Simulation summary

According to GGA-PBEsol, orthorhombic Co₄ZrNbGe₄ (space group Cmmm, #65) has a longitudinal sound velocity vl (polycrystalline) of 5.950 km s⁻¹, a vt (polycrystal) of 3.162 km s⁻¹ and a θD from elastic constants of 438.1 K.